{"compound": "Al2O3 film on a cation-terminated (001) In0.5Ga0.5As substrate", "system": "As atom (bonded to 1 Ga at 2.52 Å and 2 In at 2.59 to 2.63 Å; 2.7 Å from the defect's centre; 1.9 Å into the In0.5Ga0.5As from the interface) at a Ga dangling bond (backed by two As and one O) with Si in place of the Ga (charge 0; 0.2 Å into the In0.5Ga0.5As from the interface) in a stack", "method": "r²SCAN ΔSCF on HSE06 geometries", "remark": "atoms' shifts narrowly missed their lab check; one small model of the interface; the alloy is an ordered stand-in", "As 3d BE shift (reference: mean line position inside defect-free In0.5Ga0.5As) [eV]": 0.05}